Calculated properties

With a mean-field microkinetic model on optB88-vdW//rev-vdW-DF2 (worse than guessing on published processes), we obtain for plasma-free ALD of iridium on (111)-oriented iridium using ethylcyclopentadienyl iridium dicarbonyl and then (CH3)3CNH2 (doses: 10 Pa for 2 s then 100 Pa for 10 s, with 5 s purges) (remark: this model missed its lab check; the precursor already loosens a ligand as it lands; the model has no sink for the precursor's carbon, so any that stays limits growth; no growth of Ir, with solid C favoured; that may be false, as this functional puts deposition too far uphill) a net number of Ir atoms deposited per unit area per cycle at 100 °C of 0.12 atoms/nm².